DFT results

When Hf3Ge (110) grown on WS2 (0001) is calculated with r²SCAN+rVV10 (remark: this method failed a lab check: work of separation), the interfacial work of separation is 2.23 J/m².